DFT results

compound & symmetry & case & theory & DOS near E$_F$ (about ±0.2 eV) [states/eV per atom] \\
\hline
UWC$_2$(0 1 0) surface & Pnma, #62 & 8.0 Å film & hybrid DFT (HSE06) & 0.544 \\